Calculated properties

Q: What does PBEsol+SOC give for GaBP2 in R3m?
A: The directionally averaged hole effective mass (harmonic mean) is 0.260 m_e.

Q: What does PBE give for Zn2Hg3Mg3S8 in C2/m?
A: The directionally averaged hole effective mass (harmonic mean) is 0.622 m_e.